First-principles data

compound; space group; system; theory; remark; result
2H-WSe2; P63/mmc; Nb on W's site next to O on Se's site, 2H polytype, at the measured lattice, charge -1; r2SCAN; such values missed their lab check, which had only other elements; "average change in selenium 3d binding energy from its perfect-crystal value for 2 atoms 4.2 Å from the defect center (initial-state approximation) -0.35 eV; average change in tungsten 4f binding energy from its perfect-crystal value for 2 atoms 4.2 Å from the defect center (initial-state approximation) -0.43 eV"
initially clean α-Al2O3(0001) after substitution of O by 2 Cl (2.9 nm⁻²); -; recoil ejection of Cl from the surface, momentum imparted along the outward normal to Cl lying 0.24 Å below the uppermost atom and held to the surface by 2 Cl-Al bonds, 1.37 nm² surface cell at 0 K; r2SCAN; not checked against measurements; single-point removal energy of neutral Cl with no geometry optimization 5.68 eV
cleavage by aqueous HCl of the Ti–N bond in a Ti(OH)3-NHTi(OH)3 cluster modeling the oxidized surface of titanium nitride; -; via initial addition of the incoming ligand to the metal, 1 M etchant as a preformed complex, 3 added explicit waters; LC-ωPBE-D3(BJ)/SMD//B3LYP-D4; "this method missed its lab check; no saddle was found, so a constrained structure stands in for it; includes the metal's uptake of water; the metal may hold too few waters; forms with a further bridge, which can be much lower, were left out"; ΔG of TS2 vs. separated reactants (Ti–N cleavage, 25 °C) -36.3 kJ/mol
wurtzite gallium nitride; -; In_Ga–Vac_Ga center, net magnetization 1 μB (q = -2), 0 μB (q = -3); DD-r2SCAN; such values missed their lab check; "relaxation energy in charge state -2, from the equilibrium geometry of charge state -3 0.57 eV; Huang–Rhys factor in charge state -2, starting from the geometry of charge state -3 14; effective mode energy in charge state -2, one-dimensional -2/-3 configuration coordinate 35 meV; relaxation energy in charge state -3, from the equilibrium geometry of charge state -2 0.64 eV; Huang–Rhys factor in charge state -3, starting from the geometry of charge state -2 15; effective mode energy in charge state -3, one-dimensional -2/-3 configuration coordinate 38 meV"
atomic Al adsorbed on Al-terminated γ-TiAl(110) precovered with 17.5 Al per nm²; -; A = 1.37 nm²; rev-vdW-DF2; this method missed its lab check on clean surfaces; "formation energy with respect to Al(s) 0.11 eV; adsorption energy relative to that on the clean surface (positive = destabilized) -0.13 eV"
H_i at the Si3N4/GaN interface for both polarities of GaN; -; 2.5 Å into GaN from interface 2, N face (000-1) of GaN against Si3N4, bonded to 1 N at charge +1 and to 2 Ga at charge -1; TASK; "one site in one model; the same calculation in HSE06 missed its lab check"; Fermi level position above the GaN VBM where the stable charge state changes between +1 and -1 2.64 eV
amorphous La2Si2O7 with one added Ir atom; -; defect charge -1, EF at mid-gap, mean over cells (lowest-energy site in each); PBEsol on r2SCAN geometries; "not checked against measurements; a learned potential made the glass"; "solution energy relative to bulk Ir 3.87 eV; incorporation energy relative to an isolated Ir atom -4.51 eV"
reaction MoCp(CO)2(NO)* → MoCp(CO)2* + NO* on Mo(110) precovered with 6.8 O per nm²; -; A = 1.75 nm²; harmonic transition-state theory on RPBE//rev-vdW-DF2; "an adsorbed state may be short-lived; only an estimate, as no saddle converged; may be too fast, as any rise to the separated fragments isn't counted"; "200 °C forward rate constant, log10(k/s⁻¹) 0.9; 300 °C forward rate constant, log10(k/s⁻¹) 3.0; 400 °C forward rate constant, log10(k/s⁻¹) 4.5"
ScPtGa; Pnma; -; r2SCAN + spin-orbit coupling + Boltzmann transport; the same calculation in r2SCAN missed its lab check; "a-axis phonon-limited resistivity at 673 K 55.2 μΩ cm; electrical resistivity due to phonon scattering at 673 K, current along b 68.6 μΩ cm; c-axis phonon-limited resistivity at 673 K 120 μΩ cm; orientationally averaged phonon-limited resistivity at 673 K 73.2 μΩ cm"
reaction Sc(N(CH3)2)3(g) + 3 SiH2I2(g) → ScSi(s) + 2 SiHI3(g) + 3 CH3NCH2(g) + 7/2 H2(g); -; -; optB88-vdW//rev-vdW-DF2; this method missed its lab check, putting depositions too far uphill; "E_elec(products) − E_elec(reactants) 2.75 eV; ΔG_rxn (200 °C, each gas at 1 bar) -0.44 eV; ΔG_rxn (300 °C, each gas at 1 bar) -0.99 eV; ΔG_rxn (400 °C, each gas at 1 bar) -1.55 eV"
diamond-cubic germanium; Fd-3m; Si_Ge–F_i center, at the measured lattice, charge +1, C1 symmetry, local vibrational mode: the 4th highest of 4; r2SCAN; -; "KE(defect Si)/KE(mode) 0.44; KE(defect F)/KE(mode) 0.28; fraction of the mode's kinetic energy on a Ge atom 1.99 Å from the defect's F atom 0.13; fraction of the mode's kinetic energy on a Ge atom 2.37 Å from the defect's Si atom (larger fraction of 2 such atoms) 0.06; squared amplitude of the normalised mass-weighted eigenvector on a Ge atom 2.37 Å from the defect Si, smaller of 2 such values 0.03; angle of the mode eigenvector to a ⟨111⟩ axis at the defect's silicon atom 1 °"
reaction Ni(cyclo[CCHCHCHCH])* → Ni* + cyclo[CCHCHCHCH]* on Ni/Si-terminated NiSi(010) (axes b < a < c); -; -; optB88-vdW//rev-vdW-DF2; "the same calculation in rev-vdW-DF2 missed its lab check; the saddle has no imaginary mode on a rigid slab"; barrier height from the adsorbed reactant to the transition state 0.43 eV
amorphous phase of In-Ga-Zn-O with 3:1:1 cation stoichiometry; -; "Zn atom (bonded to 4 O; 3.85 Å from the defect) at an O vacancy (charge 0; the missing O was bonded to 2 In and 2 Zn; nearest metals Zn at 1.6 Å, Zn at 1.8 Å, In at 1.8 Å, In at 2.5 Å and Zn at 3.7 Å)"; r2SCAN; "such values missed their lab check; a learned potential made the glass; the sign means little, as η is near 1"; "zinc-67 quadrupolar coupling C_Q 21.1 MHz; electric-field-gradient (EFG) asymmetry η 0.91"
β-Si3N4; P63/m; C on Si's site next to a vacancy of N, on the N site with 3 Si neighbours at a mean 1.74 Å, net spin 1 μB at charge 0 and 0 μB at charge -1, in a metastable form at charge 0; r2SCAN; such energies were too low in their lab check; "vertical emission energy for radiative capture of an electron by the defect in charge state 0 1.07 eV; vertical defect-to-conduction-band transition energy, initial charge -1 3.21 eV; vertical emission energy for radiative hole capture at charge state -1 1.78 eV; Franck-Condon photoionization energy for hole release from charge 0 3.92 eV"
the reaction AlCl3* → AlCl2* + Cl* on Al-terminated θ-CuAl2(001) precovered with 3.8 (Cp) per nm²; -; 1.83 nm² cell; harmonic transition-state theory on rev-vdW-DF2; "this method missed its lab check on clean surfaces' barriers; the surface itself rearranges; the layer rearranges into a higher form than its reference, and a lower one may exist; the search may have missed a lower arrangement of the layer; only an estimate, as no saddle converged; may be too fast, as any rise to the separated fragments isn't counted"; "200 °C forward rate constant, log10(k/s⁻¹) -3.3; 300 °C forward rate constant, log10(k/s⁻¹) -0.7; 400 °C forward rate constant, log10(k/s⁻¹) 1.1"
OH-terminated α-cristobalite SiO2(101) with 4.9 single Si-OH groups per nm²; -; band of the torsion of OH bonded to Si (one mode per cell) at the reacting site before the step Hf-O-H* + ZrCl4 → Hf-O-ZrCl3* + HCl (earlier: HfCl4 binds at O-H and loses Cl as HCl, then H2O replaces the grafted group's Cl with OH, releasing HCl (three times)), simulation cell of 1.6 nm²; PBEsol; "not checked against measurements; rough, from few k-points"; infrared intensity per cell, sum of the two in-plane polarizations 130 km/mol
polar tetragonal (P4mm) BaTiO3(001) slab between the (001) faces of two short-circuited platinum electrodes; -; TiO2-terminated film, 17 cation planes, fcc Pt electrodes clamped to the film lattice, abrupt monodomain model, top interface with a full layer of Nb on the outermost cation sites, polarization pointing into the top interface; TASK on r2SCAN+rVV10 geometries; "not checked against measurements; carriers spilled into the film in r2SCAN+rVV10, so barriers and fields reflect a pinned band edge, not the interface in the reference capacitor"; ΔΦBn (top interface, vs. stoichiometric interface) 1.19 eV
reaction Ti(N(CH3)2)3(Cp)* → Ti(CH3NCH2)(N(CH3)2)2(Cp)* + H* on Si-terminated C54-TiSi2(111) precovered with 8.8 Cl per nm²; -; A = 1.82 nm²; harmonic transition-state theory on optB88-vdW//rev-vdW-DF2; "the same calculation in rev-vdW-DF2 missed its lab check on clean surfaces' barriers; the surface itself rearranges; the layer rearranges into a lower form than its reference; an adsorbed state may be short-lived; counts from the reactant's rearranged layer; may include a further rebuilding of the surface; only an estimate, as no saddle converged; may be too fast, as any rise to the separated fragments isn't counted"; "200 °C forward rate constant, log10(k/s⁻¹) 8.6; 300 °C forward rate constant, log10(k/s⁻¹) 9.2; 400 °C forward rate constant, log10(k/s⁻¹) 9.5"
niobium; Im-3m; F_i center, at 1 bar F2, assuming no compound formation; r2SCAN; "not checked against measurements; beyond the dilute limit, so only a formal value"; "log₁₀ ceq (dissolved F atoms per host atom, T = 100 °C) 27.7; log₁₀ ceq (dissolved F atoms per host atom, T = 400 °C) 13.8; log₁₀ ceq (dissolved F atoms per host atom, T = 800 °C) 7.4"
amorphous Ta2O5 with 4.7 OH groups per square nanometer; -; "reaction O-Ta(NtBu)(NEt2)2* + H2O → O-Ta(NtBu)(NEt2)(OH)* + HNEt2 (co-reactant's ligand exchange; following O-H* + Ta(NtBu)(NEt2)3 → O-Ta(NtBu)(NEt2)2* + HNEt2; the grafted Ta is bonded to one O of the surface), surface supercell of 1.27 nm²"; r2SCAN+rVV10; "one patch of a glass that a learned potential made; the starting surface has a lower form"; "ZPE contribution to the surface reaction barrier Ea, referenced to the adsorbed reactant -0.12 eV; zero-point correction to ETS, with the separated reactants as the zero of energy 0.00 eV; change in the pre-reaction adsorption energy on including ZPE 0.12 eV; ΔZPE of reaction (separated reactants → separated products) 0.09 eV"
amorphous indium gallium oxide with an atomic In:Ga ratio of 2:1; -; "In atom (bonded to 6 O; 3.40 Å from the defect) at an O vacancy holding one H (charge -1; as H on metal; the missing O was bonded to 2 In and 1 Ga; nearest metals In at 1.9 Å, In at 2.0 Å, Ga at 2.8 Å, In at 3.4 Å and In at 3.4 Å)"; LAK on r2SCAN geometries; "such values missed their lab check, which had only other elements; a learned potential made the glass; it may ionize in a larger cell; metals trap two of the electrons, and in HSE06 such forms are almost never as stable as charge +1; includes a lasting rearrangement of the glass; the sign means little, as η is near 1"; ¹¹⁵In C_Q -299 MHz
amorphous SiO2 sandwiched between Ru(0001) electrodes with 1.1 additional O atoms/nm²; -; "Al on Ru's site (in the electrode's outer plane; nearest its centre are Al at 0.0 Å, O at 1.9 Å and Ru at 2.7 Å) in a stack"; PBEsol on r2SCAN geometries; "atoms' shifts narrowly missed their lab check; one small model of the interface"; "initial-state contribution to the defect-induced O 1s binding-energy shift of an atom 1.9 Å from the defect's center -0.10 eV; defect-induced initial-state Ru 3d binding-energy shift for one atom 2.7 Å from the defect center (3rd highest value among 3 site types at that distance) -0.29 eV; defect-induced Ru 3d core-level binding energy shift (initial-state approximation, single atom at 2.7 Å from the defect centre, 2nd highest in value of 3 groups there) -0.18 eV; defect-induced ΔEB(Ru 3d) (initial state, one atom 2.7 Å from the defect center, highest of 3 distinct values there) -0.10 eV; defect-induced initial-state Ru 3d binding-energy shift for one atom 2.8 Å from the defect center (3rd highest value among 3 site types at that distance) -0.29 eV; initial-state ΔBE of Ru 3d induced by the defect, mean of 3 atoms at 2.8 Å from the defect's centre, the 2nd most positive of 3 sorts at that distance -0.16 eV"
a-InGaZnO4 at a low density of 5.24 g/cm³; -; "O atom (bonded to 1 In, 1 Ga and 1 Zn; 2.90 Å from the defect) at an O vacancy holding two H (charge 0; as two H on metals; the missing O was bonded to 1 In, 1 Ga and 1 Zn; nearest metals Ga at 1.7 Å, Zn at 2.0 Å, In at 2.6 Å, Zn at 3.0 Å and In at 3.6 Å)"; r2SCAN; "not checked against measurements; a learned potential made the glass; includes a lasting rearrangement of the glass; with the core hole its sign may differ"; "O 1s binding energy shift in the initial-state approximation, relative to the O mean in the pristine film -0.03 eV; initial-state contribution to the O 1s binding energy shift, referenced to the same atom with no defect present 0.14 eV"
fluorinated monoclinic ZrO2(-111), with 18.0 F per nm²; -; recoil ejection of ZrF from the surface, kick along the outward normal to the group ZrF as a whole, which has 3 Zr-O and 4 Zr-F bonds to the surface and whose Zr lies 1.80 Å below the highest atom, 1.33 nm² cell at 0 K, one trajectory after a recoil of 15.45 eV, the departing fragment being the kicked atoms with any ligands that hung on them, less any that have broken away; r2SCAN molecular dynamics; -; "μ of the departing fragment within its integration spheres at 10.01 fs 0.00 μ_B; μ of the departing fragment within its integration spheres at 21.14 fs 0.00 μ_B; μ of the departing fragment within its integration spheres at 33.34 fs 0.00 μ_B; μ of the departing fragment within its integration spheres at 46.36 fs 0.00 μ_B; μ of the departing fragment within its integration spheres at 60.92 fs 0.00 μ_B; μ of the departing fragment within its integration spheres at 78.3 fs 0.00 μ_B"
hydroxylated anatase TiO2(001), with 4.7 terminal OH per nm², after replacing 4.7 OH per nm² by Cl; -; reaction OH(surface) + HCl(g) → Cl(surface) + H2O(g), cell area 1.28 nm²; HSE06//r2SCAN+rVV10; not checked against measurements; interval-averaged reaction energy (coverage from 3.1/nm² to the current coverage) 0.24 eV
gas-phase oxidative addition of Si2H6 at Rh(C2H4)2(acac) to form Rh(C2H4)2(SiH3)2(acac); -; acac: acetylacetonate; r2SCAN-D4//ωB97X-D3(BJ); the same calculation in ωB97M-V missed its lab check on transition metals' reaction enthalpies; molar reaction enthalpy ΔrH at T = 298 K -57.8 kJ/mol
amorphous CaMgSi2O6 with one added Mo atom; -; in charge state 0, mean value across supercells; PBEsol on r2SCAN geometries; "not checked against measurements; a learned potential made the glass"; migration energy barrier to a distance of 10 Å, referenced to the lowest site 3.33 eV
amorphous In-Zn oxide (In:Zn = 5:1); -; "O vacancy holding one H (charge 0; with one electron trapped on metals)"; HSE06 on r2SCAN geometries; "not checked against measurements; a learned potential made the glass; such forms are almost never the stable ones; most sites may ionize in a larger cell; some sites ionize in HSE06; some sites have a separate and much higher structure than the next lower charge's"; "rms width of the whole ESR spectrum from In, Ga and H hyperfine splittings (mean of 7 sites) 322.1 mT; minimum standard deviation of the full EPR spectrum due to In, Ga and H hyperfine coupling among 7 sites 178.4 mT; maximum standard deviation of the full EPR spectrum due to In, Ga and H hyperfine coupling among 7 sites 454.3 mT; 1σ variation in the total rms hyperfine broadening of the ESR spectrum by In, Ga and H nuclei over 7 sites 103.5 mT"
pristine cobalt (0001) substrate; -; "surface Co atom (bonded to 9 Co, and to S of the adsorbate; 0.1 Å above the adsorbate-free surface's top heavy atom; one of 3 alike) beside reacted COS (split into CO (on Co) and S (on Co)), areal coverage of 1.19 per square nanometer"; RPBE ΔSCF on r2SCAN+rVV10 geometries; "its lab check passed, but had no case like this; its calibration, in a metal, may not carry over; other products may be lower; about the mean of a spin-split line"; Co 2p3/2 core-level binding energy relative to EF (calibrated against one experimental peak) 778.21 eV
an O vacancy with added H near the interface of SiO2 on Si(001); -; 5.3 Å into the amorphous SiO2 from interface 1; TASK; "one site in one model; the same calculation in HSE06 missed its lab check"; energy of the +1/0 charge transition level above the valence-band maximum of silicon 0.89 eV
W/Pt(111) (single adatom, 1.5% biaxial compression); -; -; RPBE; not checked against measurements; "adatom migration barrier for hopping in the most favourable direction 0.264 eV; activation barrier for atomic exchange between the adatom and the surface layer 0.794 eV"
HCHO* dissociation to HCO* + H* on CO/Ru(0001) with 9.8 CO species/nm²; -; A = 1.02 nm²; r2SCAN+rVV10//rev-vdW-DF2; not checked against measurements; reaction energy with each species adsorbed separately -0.40 eV